First-principles data

According to r2SCAN+rVV10, the reaction SiH2Cl2(g) → SiH2Cl* + Cl* (dissociative adsorption; the two halves go to facing atoms of two dimer rows) at whichever two nearby dimer atoms give the lowest path (bare Si and bare Si) on clean dimer-reconstructed Si(001)-2×1, four dimers per supercell (surface cell area 1.18 nm²) (remark: a state with two lone dangling bonds may have a lower, spin-polarized form; its electronic state is in doubt) has a d_Si-Si (new bond, final state) of 2.35 Å and a product-state bond length of the newly formed Cl–Si bond of 2.08 Å.
According to r2SCAN+rVV10, the reaction O-H* + Ru(tmm)(CO)3 → O-Ru(CO)3(tmm·H)* (Ru(tmm)(CO)3 = tricarbonyl(trimethylenemethane)ruthenium) at a full inhibitor layer of butyltrihydroxysilane (bound by Si(nBu)(OH)3 + H* → SiC4H11O2* + H2O; 2.8 per nm²), less one molecule per cell, on a-SiO$_2$ slab with 4.1 surface OH per nm² (1.45 nm² surface unit cell) (remark: one patch of a glass that a learned potential made; the slab has a lower form) has an atoms-in-molecules (AIM) charge of the reacting O atom at the transition state of -1.53 e, an atoms-in-molecules (AIM) charge of the reacting H atom at the transition state of 0.29 e, an atoms-in-molecules (AIM) charge of the reacting Ru atom at the transition state of 0.95 e and an atoms-in-molecules (AIM) charge of the reacting C atom at the transition state of -0.26 e.
According to r2SCAN+rVV10//rev-vdW-DF2, H elimination from the CH$_3$CH(CH$_2$)CH$_3$ ligand of Ru(CH$_3$CH(CH$_2$)CH$_3$)Cl(CO)$_3$* to give Ru(CH$_3$C(CH$_2$)CH$_3$)Cl(CO)$_3$* and H* on Al-terminated RuAl(100) (remark: this method puts whole depositions too far uphill) has a reaction energy with each species adsorbed separately of 0.55 eV.
At the DFT-r2SCAN level, N-doped amorphous In-Zn-O (one N_O, In:Zn = 1:1) (at E$_F$ = E$_{CBM}$, against ½N$_2$ and ½O$_2$) (remark: a learned potential made the glass; not checked against measurements, and a related check on crystals missed; a single hole may be bound too weakly) shows a formation energy spread (1σ) over sites at charge 0 of 0.27 eV.
At the HSE06 on r2SCAN geometries level, C2/m β-Ga$_2$O$_3$ with 2.5% Al substitution on the Ga sublattice (9.5×10²⁰ dopants/cm³) (periodic neutral impurity centers of C$_{1h}$ symmetry, 6 O in the first coordination shell, pristine r2SCAN lattice vectors, non-SOC calculation) (remark: not checked against measurements; another form is close in energy, and other methods may prefer it) shows a VBM shift upon doping, with host-core alignment of 0.012 eV, an unfolded weight at the valence band edge E$_v$ of 99 %, an Al character of the VBM of 0.0 %, a shift of the conduction band minimum on doping, referenced to the host atomic cores of 0.026 eV, a spectral weight retained by the conduction band edge of 100 % and an Al character of the CBM of 0.6 %.
According to rev-vdW-DF2//r2SCAN+rVV10, the reaction ZrCl2* + 2 F* → Zr vacancy + ZrF2Cl2(g) at a top Zr atom (originally bonded to 6 F) on ($\bar{1}$11)-oriented β-ZrF$_4$ surface (surface unit cell of 1.80 nm²) (remark: not checked against measurements) has an energy cost of releasing the etch product from the surface into the gas phase of 1.67 eV.
At the HSE06 ΔSCF on r2SCAN+rVV10 geometries level, a Si atom (in a molecule with no bond to the surface; bonded to N and 3 C; one of 2 alike) of intact adsorbed SiMe3(NHSiMe3) on amorphous InGaZnO$_4$ surface with OH at an areal density of 6.9 nm⁻² (adsorbate coverage of 0.86 per nm²) (remark: its lab check passed, but had no case like this; one small patch, and a learned potential made the glass; the surface is metastable, as it has a lower form) shows a BE(Si 2p3/2) relative to E$_{vac}$ of the surface prior to adsorption (single-line experimental calibration) of 105.50 eV.
At the DFT (LDA) level, B-substituted wurtzite AlN (4.17% cation-site substitution) ((0001) growth plane, +2% biaxial strain, one quasi-random Al$_{46}$B$_2$N$_{48}$ simulation cell, free of domain walls) (remark: not checked against measurements) shows a 33 component of the piezoelectric stress tensor e of 2.07 C/m2, a 31 component of the piezoelectric stress tensor e of -0.55 C/m2, a 15 component of the piezoelectric stress tensor e of -0.19 C/m2 and an e31,f of -1.28 C/m2.
According to RPBE-D3//r2SCAN+rVV10, Hf(NEt2)4 adsorbed on hydroxylated monoclinic ZrO2(-111), with 4.5 bridging OH per nm² (molecular adsorbate, areal density 0.56 nm⁻²) (remark: not checked against measurements; at best metastable, as a reacted form is lower in r2SCAN+rVV10) has a binding energy to the surface (negative if bound) of -1.48 eV.
At the HSE06 on r2SCAN geometries level, a Ga atom (bonded to 4 O at 1.83 to 1.88 Å) (the highest in coupling of 3 such) in amorphous ternary oxide containing gallium and zinc in a mole ratio of 1 to 2 (undefected host, quenched structure no. 2) (remark: such values missed their lab check; a learned potential made the glass) shows a nuclear quadrupole coupling constant C_Q of ⁷¹Ga of 20.7 MHz.
According to PW6B95-D3(BJ)//ωB97X-D3(BJ), the product complex of the gas-phase ligand exchange MoCl4 + AlI3 → MoCl3I + AlClI2 (triplet) (remark: not checked against measurements) has an enthalpy at 298 K with respect to the infinitely separated reactants of -100.7 kJ/mol.
According to r2SCAN + T-matrix and Boltzmann transport, the H interstitial in zinc-blende aluminium phosphide (+1 charge state, 1 × 10²⁰ defects per cm³, excluding phonon scattering by free carriers) (remark: this method missed its lab check on dopants that give free carriers; the defect's scattering is probably a little low; rough, as an atom is too loosely held to be harmonic) has a phonon thermal conductivity at 200 K of 49.7 W m⁻¹ K⁻¹, a phonon thermal conductivity at 400 K of 32.5 W m⁻¹ K⁻¹ and a phonon thermal conductivity at 600 K of 23.8 W m⁻¹ K⁻¹.
According to ωB97M-V//r2SCAN+rVV10, the reaction [C2H3O2]* + Ru(EtCp)2 → EtCp* + [C2H3O2]Ru(EtCp) (Ru(EtCp)2 = bis(ethylcyclopentadienyl)ruthenium) at a full inhibitor layer of acetic acid (bound by AcOH + NH2* → C2H3O2* + NH3; 4.3 per nm²) on amorphous Si$_3$N$_4$ surface with 4.3 NH$_2$ nm⁻² and 4.3 NH nm⁻² (1.16 nm² surface unit cell) (remark: not checked against measurements; from a constrained structure, not a true saddle; its edge-sharing tetrahedra may be unusually reactive; one patch of a glass that a learned potential made; the slab has a lower form) has a transition-state level, with the zero of energy at the separated reactants of 5.03 eV and a transition-state energy relative to the adsorbed state of 6.03 eV.
According to LDA on r2SCAN+rVV10 geometries, a shorted FeCAP made of (111)-oriented Pca21 Hf$_{0.5}$Zr$_{0.5}$O$_2$ and Ru(0001) electrodes (6 cation planes thick, ordered alloy, hcp Ru strained to fit the film, abrupt single-domain model, polarization counted from cubic fluorite, with La in place of all the outermost cations and 1/2 O removed for each outermost cation at its top interface, polarized toward the top interface) (remark: not checked against measurements) has an out-of-plane electric field in the film (negative when opposite to the polarization) of 2.8 MV/cm.
According to CCSD(T)//PBE0-D3(BJ), the gas-phase reaction AsH2(NEtMe) → AsH3 + MeN=CHMe (remark: not checked against measurements) has a ΔH_298K for the reaction of 38.7 kJ/mol.
At the r2SCAN on HSE06 geometries level, O-site C in B1 magnesia (charge +3, spin 1/2, about Cs symmetry, nucleus: Mg with 5 O at 1.96 to 2.15 Å and 1 C at 2.19 Å, 2.19 Å from the atom with the most spin, mean of 2 alike) (remark: this charge is never the stable one) shows an integrated spin magnetization in the atom's Voronoi volume of 0.011 electrons.